{"compound": "F-43m CuCl(110) on Pnma ScAlO3(001)", "method": "r²SCAN+rVV10 with HSE06 band edges", "ΔEv (CuCl relative to ScAlO3) [eV]": 2.86, "ΔEc (CuCl relative to ScAlO3) [eV]": -1.32}
{"compound": "YOI on arsenene", "method": "r²SCAN+rVV10 with HSE06 band edges", "remark": "this method failed a lab check: barrier for holes", "ΔEv (arsenene relative to YOI) [eV]": 1.21}
{"compound": "Fe3Al", "space_group": "Fm-3m", "method": "DFT-r2SCAN", "net magnetic moment μ [μ_B/atom]": 1.86, "experimental value": "saturation moment per atom 1.3 μB"}
{"compound": "Pm-3n Nb3Sn(110) on P21/m HfS3(001)", "method": "r²SCAN+rVV10", "shortest distance across the interface [Å]": 2.43, "potential step due to the interface dipole [eV]": -0.954}
{"compound": "film of AuSn(10-10) (P63/mmc) on ZnGeAs2(101) (I-42d)", "method": "r²SCAN+rVV10", "shortest distance across the interface [Å]": 2.51, "potential step due to the interface dipole [eV]": -0.207}
{"compound": "P63/mmc Mg(0001) on P4/mmm FePt(101)", "method": "r²SCAN+rVV10", "ideal work of separation (W_sep) [J/m^2]": 2.70, "shortest distance across the interface [Å]": 2.54, "work function of Mg minus that of FePt [eV]": -0.955}
{"compound": "P-3m1 ZrS2(0001) on I-42m Cu2CdSnTe4(001)", "method": "r²SCAN+rVV10", "ideal work of separation (W_sep) [J/m^2]": 0.332, "shortest distance across the interface [Å]": 2.28, "potential step due to the interface dipole [eV]": 0.733}
{"compound": "intermetallic FeCo4Ni7", "space_group": "P-1", "system": "partner: MgO(001), face: (0 0 1)", "method": "r²SCAN+rVV10", "work of adhesion Wad on MgO(001) (r2SCAN+rVV10) [J/m^2]": 1.02, "r2SCAN+rVV10 wetting ratio with MgO(001)": 0.20}
{"compound": "film of Ba2NF(01-12) (R-3m) on GdTaO4(010) (P2/c), coincidence cell 2", "method": "r²SCAN+rVV10", "ideal work of separation (W_sep) [J/m^2]": 0.405, "shortest distance across the interface [Å]": 2.83, "potential step due to the interface dipole [eV]": -1.63}
{"compound": "Fm-3m Al(100) on P4/mmm K2PtCl4(111)", "method": "r²SCAN+rVV10 with HSE06 band edges", "remark": "this method failed a lab check: a barrier's change between two metals on one substrate", "Schottky barrier Φn [eV]": 0.598, "Schottky barrier Φp [eV]": 2.47}
{"compound": "PtSe2/GaGeTe heterobilayer", "method": "r²SCAN+rVV10", "interlayer binding energy per unit area [meV Å⁻²]": 13.4, "interlayer separation [Å]": 3.68, "interface dipole barrier [eV]": 0.136}
{"compound": "Fdd2 Au2O3(010) on Pmc21 InGaN2(100) [wurtzite (11-20)]", "method": "r²SCAN+rVV10", "ideal work of separation (W_sep) [J/m^2]": 2.31, "shortest distance across the interface [Å]": 1.27, "potential step due to the interface dipole [eV]": 1.83}
{"compound": "film of NbIr(110) (P4/mmm) on TiC(100) (Fm-3m)", "method": "r²SCAN+rVV10", "ideal work of separation (W_sep) [J/m^2]": 3.89, "shortest distance across the interface [Å]": 2.06, "work function of NbIr minus that of TiC [eV]": 0.0170}
{"compound": "I4/mmm TaNi2(001) on P-1 In4Sn3O12(01-1)", "method": "r²SCAN+rVV10", "remark": "this method failed a lab check: work of separation", "ideal work of separation (W_sep) [J/m^2]": 2.56}
{"compound": "CuScS2(11-20) (P3m1) on RuSb2(010) (Pnnm)", "method": "r²SCAN+rVV10 with HSE06 band edges", "ΔEv (CuScS2 relative to RuSb2) [eV]": -0.359, "ΔEc (CuScS2 relative to RuSb2) [eV]": 0.968}
{"compound": "W in contact with SiGe(110)", "method": "DFT-r2SCAN", "areal energy density of the interface [J/m^2]": 1.55}
{"compound": "TaC(100)–1L SnS2 interface", "method": "r²SCAN+rVV10 with HSE06 band edges", "remark": "the sheet didn't stay whole; this method failed a lab check: a barrier's change between two contacts, against spectra", "Schottky barrier Φn [eV]": 0.0612, "Schottky barrier Φp [eV]": 2.40}
{"compound": "film of BaNb4O6(100) (P4/mmm) on ZnS(110) (F-43m)", "method": "r²SCAN+rVV10", "remark": "this method failed a lab check: work of separation", "ideal work of separation (W_sep) [J/m^2]": 1.19}
{"compound": "Li2O(111) (Fm-3m) on CuGaSe2(101) (I-42d)", "method": "r²SCAN+rVV10 with HSE06 band edges", "ΔEv (Li2O relative to CuGaSe2) [eV]": -1.39, "ΔEc (Li2O relative to CuGaSe2) [eV]": 3.92}
{"compound": "monolayer Sb2Te3 on TaSe2", "method": "r²SCAN+rVV10 with HSE06 band edges", "remark": "this method failed a lab check: a barrier's change between two contacts, against spectra", "Schottky barrier Φn [eV]": 0.552, "Schottky barrier Φp [eV]": 0.182}
{"compound": "chalcopyrite BeSiAs2", "method": "r²SCAN+rVV10", "net magnetic moment μ [μ_B/atom]": 0.00}
{"compound": "TlCl(110) (Pm-3m) on Al2O3(01-12) (R-3c)", "method": "r²SCAN+rVV10 with HSE06 band edges", "ΔEv (TlCl relative to Al2O3) [eV]": 1.72, "ΔEc (TlCl relative to Al2O3) [eV]": -4.21}
{"compound": "ZrS2/PbI2 heterobilayer", "method": "r²SCAN+rVV10", "interlayer binding energy per unit area [meV Å⁻²]": 10.5, "interlayer separation [Å]": 3.52, "interface dipole barrier [eV]": 0.0870}
{"compound": "intermetallic Ni7Ir", "space_group": "Fm-3m", "method": "DFT-r2SCAN", "largest atomic magnetic moment [μ_B]": 0.94, "spontaneous magnetization [T]": 0.794, "unsigned degree of spin polarisation at EF [%]": 72, "FM stabilisation energy against the most favourable competing order [meV per magnetic atom]": 47}
{"compound": "Tc3W/amorphous ZrO2 interface", "method": "r²SCAN with HSE06 band edges", "remark": "a learned potential made the glass; doubtful", "Schottky barrier Φp [eV]": 3.69}
{"compound": "InPS4(100) (I-4) on InAs(100) (F-43m)", "method": "r²SCAN+rVV10 with HSE06 band edges", "ΔEv (InPS4 relative to InAs) [eV]": -1.33, "ΔEc (InPS4 relative to InAs) [eV]": 1.85}
{"compound": "film of ZnTiO3(10-14) (R-3) on SrO(100) (Fm-3m), coincidence cell 2", "method": "r²SCAN+rVV10", "ideal work of separation (W_sep) [J/m^2]": 0.786, "shortest distance across the interface [Å]": 1.86, "potential step due to the interface dipole [eV]": 1.45}
{"compound": "KH(100) (Fm-3m) on BaTiO3(100) (P4mm)", "method": "r²SCAN+rVV10 with HSE06 band edges", "ΔEv (KH relative to BaTiO3) [eV]": 0.525, "ΔEc (KH relative to BaTiO3) [eV]": 1.75}
{"compound": "Sr3As4(010) (Fdd2) on TiO2(112) (I41/amd)", "method": "r²SCAN+rVV10 with HSE06 band edges", "ΔEv (Sr3As4 relative to TiO2) [eV]": 3.30, "ΔEc (Sr3As4 relative to TiO2) [eV]": 0.841}
{"compound": "film of ScB2(10-11) (P6/mmm) on Ga2O3(10-11) (R-3c), coincidence cell 3", "method": "r²SCAN+rVV10", "shortest distance across the interface [Å]": 1.48, "potential step due to the interface dipole [eV]": -0.596}
{"compound": "SrTa/amorphous ZrO2 interface", "method": "DFT-r2SCAN", "remark": "a learned potential made the glass; this method failed a lab check: effective work function on HfO₂", "WF_eff [eV]": 3.61}
{"compound": "Pnma YScO3(110) on Cmcm MgTi2O5(110)", "method": "r²SCAN+rVV10 with HSE06 band edges", "ΔEv (YScO3 relative to MgTi2O5) [eV]": 0.250, "ΔEc (YScO3 relative to MgTi2O5) [eV]": 2.10}